| Crystal | Symmetry | Functional | net spin moment [μ_B/atom] |
|---|---|---|---|
| Nb3N4 | P63/m | r2SCAN | 0.00 |